First-principles data

compound; symmetry; theory; result
triclinic C16H20FeN14S2; P-1; r2SCAN+rVV10; "dNN(C–H) 1.08 Å; dNN(C–N) 1.18 Å; dNN(C–S) 1.62 Å; dNN(Fe–N) 1.91 Å"
tetragonal Ge1 Ir1 Mn2; P4/mmm; DFT-r2SCAN; "dNN(Ir–Ge) 2.71 Å; Mn–Mn nearest-neighbor distance 2.71 Å"
YRuSn; P4/nmm; DFT-r2SCAN; "dNN(Ru–Sn) 2.70 Å; dNN(Y–Ru) 2.96 Å"
monoclinic Ca2 Eu1 O6 Ta1; Pc; DFT-r2SCAN; "dNN(Ta–O) 1.97 Å; dNN(Ca–O) 2.25 Å; dNN(Eu–O) 2.28 Å"
C15 Laves phase BaPd2; Fd-3m; DFT-r2SCAN; "Pd–Pd nearest-neighbor distance 2.83 Å; dNN(Ba–Pd) 3.32 Å"
rhombohedral Ni3 Sr1 Zn6; R3m; DFT-r2SCAN; "dNN(Ni–Zn) 2.36 Å; dNN(Sr–Ni) 2.75 Å"
orthorhombic Ba4 Cu5 Li1 O14 Y2; Fmm2; DFT-r2SCAN; "dNN(Cu–O) 1.82 Å; dNN(Li–O) 2.00 Å; dNN(Y–O) 2.35 Å; dNN(Ba–O) 2.72 Å"
monoclinic Ag2 Au1 Br6; P2_1/c; r2SCAN+rVV10; "dNN(Au–Br) 2.46 Å; dNN(Ag–Br) 2.56 Å"
NaPb2PuCl8; P2/m; r2SCAN+rVV10; "dNN(Pu–Cl) 2.72 Å; dNN(Na–Cl) 2.77 Å; dNN(Pb–Cl) 2.79 Å"
orthorhombic Ni2 Rh1 Sr2; Immm; DFT-r2SCAN; "Ni–Ni nearest-neighbor distance 2.43 Å; dNN(Ni–Rh) 2.50 Å; dNN(Sr–Rh) 3.10 Å"
ErMg2; P63/mmc; DFT-r2SCAN; "Mg–Mg nearest-neighbor distance 2.92 Å; dNN(Er–Mg) 3.50 Å"
monoclinic Np1 O6 Rb1 V1; C2; r2SCAN+U; "dNN(V–O) 1.70 Å; dNN(Np–O) 1.78 Å; dNN(Rb–O) 2.92 Å"